First-principles data

DFT (r2SCAN) run on BaCa2AlO4F [I4/mcm] finished: conduction-band effective mass = 1.37 m₀
DFT-PBEsol run on BaSbAsO6 [P312] finished: conduction-band effective mass = 0.44 m₀